Calculated properties

Crystal & Theory & Remark & Result \\
\hline
Ir self-diffusion along the Σ7 (321)[-111] symmetric tilt grain boundary in fcc Ir & PBEsol & the same calculation in r2SCAN missed its lab check & Q = E_f + Em along [-111] (E_f = 0 if no defect must form) 2.22 eV; Q = E_f + Em along [1-45] (E_f = 0 if no defect must form) 2.90 eV; change in diffusion activation energy from bulk to boundary (direction of lowest activation energy) -2.48 eV \\
Al self-diffusion along the Σ11 (113)[1-10] symmetric tilt grain boundary in fcc Al & PBEsol & the same calculation in r2SCAN missed its lab check & Q = E_f + Em along [1-10] (E_f = 0 if no defect must form) 0.88 eV; Q = E_f + Em along [33-2] (E_f = 0 if no defect must form) 1.25 eV \\